{"compound": "V_O defect in amorphous In-Ga-Zn oxide, In/Ga/Zn = 1/1/2", "system": "mean over 3 sites with 1 Ga + 2 Zn around the O site, Fermi level at the conduction band minimum, against ½O2", "method": "DFT-HSE06", "remark": "a learned potential made the glass; not checked against measurements; some of its traps are shallow in r2SCAN, and may ionise in a larger cell", "E^f (q = 0) [eV]": 3.63}
{"compound": "bare (110) face of tungsten", "system": "(cyclopentadienyl)tris(dimethylamido)hafnium adsorbed on a full inhibitor layer of 1,2,4-triazole (bound by triazole → C2H3N3*; 2.7 per nm²), 1.48 nm² cell", "method": "optB88-vdW//r²SCAN+rVV10", "remark": "not checked against measurements", "molecular adsorption energy (negative if bound) [eV]": -1.37}
{"compound": "silanol-terminated SiO2 (α-cristobalite, (101) face) with 4.9 single ≡Si–OH sites per nm²", "system": "O atom (in C3H8AlO2; bonded to C and Al; accepting an H bond from O) of the adsorbed product of the step O-AlMe(OiPr)* + H2O → O-Al(OH)(OiPr)* + CH4 (earlier: AlMe2(OiPr) monomer binds at O-H and loses Me as CH4), coverage 0.61 per nm²", "method": "r²SCAN ΔSCF on r²SCAN+rVV10 geometries", "remark": "not checked against measurements; the product may have lower forms", "O 1s binding energy shift relative to O bonded to C and Al in gas-phase AlMe2(OiPr) [eV]": 0.05, "initial-state part of the O 1s shift (relative to O bonded to C and Al in gaseous AlMe2(OiPr)) [eV]": 0.60, "final-state (screening) part of the O 1s shift (relative to O bonded to C and Al in gaseous AlMe2(OiPr)) [eV]": -0.55}
{"compound": "gas-phase reaction GeH3(nPr) → GeH3 + nPr", "method": "PBE0-D3(BJ)", "bond dissociation enthalpy (BDE) at 298 K [kJ mol⁻¹]": 303.0, "entropy of reaction at 298 K and 1 bar [J/(mol K)]": 176}
{"compound": "InGaZnO4 in a low-density amorphous state at 5.53 g/cm³", "system": "Zn atom (with a share of the trapped electrons; neighbours O at 1.90 and 1.94 Å; nearest metal In at 2.61 Å; 2.83 Å from the defect) at an O vacancy holding one H (charge -1; as H on metal; the missing O was bonded to 1 Ga and 2 Zn; nearest metals Ga at 1.6 Å, Zn at 2.4 Å, Zn at 2.8 Å, Zn at 3.3 Å and Ga at 3.3 Å)", "method": "LAK ΔSCF on r²SCAN geometries", "remark": "not checked against measurements; a learned potential made the glass; metals trap two of the electrons, and in HSE06 such forms are almost never as stable as charge +1; without the cell's charged background, about 0.2 eV higher per unit of positive charge", "Zn 2p chemical shift in binding energy, referenced to the average of all Zn sites in the defect-free film [eV]": 0.39}
{"compound": "Mo(110) with its terrace covered by 5.4 Cl per nm²", "system": "etch step *MoOCl + *Cl → MoOCl2(g) (the Mo is an adatom, and takes Cl from the terrace), 1.12 nm² cell", "method": "r²SCAN+rVV10", "remark": "not checked against measurements; the open-shell product is less sure", "ΔE_rxn (to separated products) [eV]": 4.93, "desorption energy of the gaseous reaction product [eV]": 4.70}
{"compound": "otherwise H-covered Si(001) with a (2×1) reconstruction", "system": "reaction BH2* + H* → BH* + H2(g) (elimination from an adsorbed fragment; the group's H leaves with the other site's H) at neighbouring atoms of two dimers in one row (Ge-BH2 and Ge-H), 2.36 nm² cell", "method": "r²SCAN+rVV10", "remark": "other bonds change too; the surface rearranged as it relaxed", "TS distance between the two H atoms that become bonded [Å]": 0.78, "transition-state interatomic distance of the B–H bond broken in the reaction [Å]": 1.97, "transition-state interatomic distance of the Ge–H bond broken in the reaction [Å]": 2.54, "lower bound on the TS imaginary frequency [cm-1]": 283}
{"compound": "transfer of a single iodine atom from adsorbed Al(CH3CH(CH2)CH3)I2 to the aluminum-terminated Al3Ti(110) surface leaving adsorbed Al(CH3CH(CH2)CH3)I", "method": "rev-vdW-DF2", "remark": "this method missed its lab check; an adsorbate has partly split", "forward barrier Ea,fwd, referenced to the adsorbed reactant [eV]": 0.05}